DFT results

## van der Waals stack of two oppositely oriented SnS₂ monolayers in the AbC AcB arrangement, biaxially strained by +2%, stacking written from the bottom layer up, anion sites capitalized
HSE06 on r2SCAN+rVV10 geometries results
remark: not checked against measurements
valence band maximum with respect to the top-side vacuum level, at 0.48 of the Γ→K distance: -7.488 eV
fraction of the VBM probability density in layer 1 from the bottom: 48 %
fraction of the VBM probability density in layer 2 from the bottom: 52 %
energy of the conduction band bottom at M with the top-side vacuum level set to zero: -5.135 eV
layer 1 contribution to the CBM (layers counted from the bottom): 40 %
layer 2 contribution to the CBM (layers counted from the bottom): 60 %

## a parallel bilayer of InSe in AbbA BccB stacking, at -1% biaxial strain, sites lettered from the bottom, anions in capitals
rev-vdW-DF2 with spin-orbit coupling results
remark: not checked against measurements
valence band maximum with respect to the top-side vacuum level, at 0.19 of the Γ→K distance: -5.865 eV
fraction of the VBM probability density in layer 1 from the bottom: 50 %
fraction of the VBM probability density in layer 2 from the bottom: 50 %
conduction band minimum at Γ relative to the top vacuum level: -4.780 eV
layer 1 contribution to the CBM (layers counted from the bottom): 49 %
layer 2 contribution to the CBM (layers counted from the bottom): 51 %

## monolayer H-WSTe (Te–W–S, Te side down) stacked on monolayer MoSe₂ in the AbA CbC configuration, stacking sequence read from the bottom up, capital letters denote anions, lattice-matched by strain
LDA results
remark: not checked against measurements
E_VBM − E_vac (top side): -6.052 eV
E_CBM − E_vac (top side): -5.233 eV

## double-layer α-In₂Se₃ with an AcBbA lower layer (4-fold side up) and a BcCaB upper layer (4-fold side down), stacking sequence read from the bottom up, capital letters denote anions
LDA results
remark: not checked against measurements; a layer's own planes slip at some shifts, so it may keep its form only by symmetry
E_VBM − E_vac (top side): -6.479 eV
E_CBM − E_vac (top side): -6.006 eV

## 5-layer stack of MoS2 in AbA BcB CaC AbA BaB stacking, stacking sequence read from the bottom up, capital letters denote anions
optB86b-vdW results
remark: not checked against measurements
E_VBM − E_vac (top side): -5.548 eV
E_CBM − E_vac (top side): -4.602 eV

## 3-layer stack of BN in Ab Bc Ca stacking, stacking sequence read from the bottom up, capital letters denote anions
optB86b-vdW results
remark: not checked against measurements
E_VBM − E_vac (top side): -5.722 eV
E_CBM − E_vac (top side): -1.507 eV

## monolayer PtS2 on a polar monolayer of CuInP2S6, √3×√3 on 1×1 cells, rotated by 30°, the polar layer strained to fit, the polar layer's dipole towards PtS2, which lies on its side with the Cu
rev-vdW-DF2 results
remark: not checked against measurements
E_VBM − E_vac (top side): -6.062 eV
E_CBM − E_vac (top side): -4.793 eV

## SnS-structured monolayer SnSe, biaxially strained by -2%, initialized in a polar state and then relaxed
PBEsol with spin-orbit coupling results
remark: not checked against measurements; it has no polar well
valence band maximum with respect to the top-side vacuum level, at 0.84 of the Γ→Y distance: -3.919 eV
conduction band minimum relative to the vacuum above (at 0.84 of the way from Γ to X): -3.420 eV